DFT results

[DFT-PBEsol] Cd3Mg2Cu2As4 (space group P-3m1): calculated band gap = 0.0 eV
[SCAN0] Ba2HfOS3 (space group No. 71): calculated smallest direct gap = 3.501 eV